Computed values

* BaC$_2$ in Cmcm: r²SCAN atomic volume 20.9 Å³ per atom
* SiAs$_2$Te$_4$ in R$\bar{3}$m: optB86b-vdW atomic volume 26.8 Å³ per atom
* GaNbTe3 in C2: r2SCAN+rVV10 atomic volume 29.4 Å³ per atom
* La$_2$ScNi$_2$PtC$_4$ in Cm: r²SCAN atomic volume 15.0 Å³ per atom
* MgPdC in P$\bar{3}$: r²SCAN atomic volume 13.6 Å³ per atom
* PdGa2O5 in P2/m: r²SCAN atomic volume 11.1 Å³ per atom
* Sc$_2$RhO$_5$ in Cc: HSE06 atomic volume 11.3 Å³ per atom
* FeInTh$_2$AsO$_5$ in P2$_1$/m: r²SCAN atomic volume 16.5 Å³ per atom